{"formula": "orthorhombic ordered Ir2Si0.5Ge0.5", "sg": "Pmn21, #31", "xc": "r²SCAN", "Ge–neighbour distance averaged over the 7 closest atoms [Å]": 2.518}